First-principles data

Crystal  Space group  Method  Result
Au4 La2 Sn1 Zn1  #164  DFT (r2SCAN)  computed band gap with SOC 0.00 eV
C3 Ca2 Ru2  #14  DFT (r2SCAN)  average volume per atom 14 Å^3/atom
B4 Pt6 Sr1  #164  DFT (r2SCAN)  hyperbolic spectral bandwidth Δ(ħω) 0.00 eV; average imaginary part of the interband relative permittivity (800–2500 nm) 14
Cu3SiS4  I-42m  DFT (r2SCAN)  Drude plasma frequency 2.54 eV; Fermi velocity v_F (rms) 2.20 ×10⁵ m/s; ρ_0 × λ 18.7 ×10⁻¹⁶ Ω m²; ω_p,min 2.44 eV; largest principal plasma frequency 2.58 eV; figure of merit ρλ along the optimal transport axis 16.8 ×10⁻¹⁶ Ω m²